optB88-vdW predicts that Ni4Hf8As3P in Cm, monoclinic (remark: doubtful: it includes the strain energy of another functional's geometry) has an alloy formation enthalpy from the P21/m parent compounds Hf2NiP and Hf2NiAs of 2.158 meV per atom.
r2SCAN+rVV10 gives Ni2Hf4AsP in P-1, triclinic (remark: doubtful: it includes the strain energy of another functional's geometry) an alloy formation enthalpy from the P21/m parent compounds Hf2NiP and Hf2NiAs of 3.068 meV per atom.